{"compound": "BeHgS2", "space_group": "I-42d", "method": "r2SCAN", "harmonic average of the effective mass of holes over crystal directions [m0]": 0.534}